Ca16Zr15VO48 (P-1)
functional: r2SCAN0
remark: the magnetic order is undecided
magnetic moment per atom: 0.01 μ_B/atom

face-centered cubic Rb
functional: r2SCAN+rVV10
magnetic moment per atom: 0.00 μ_B/atom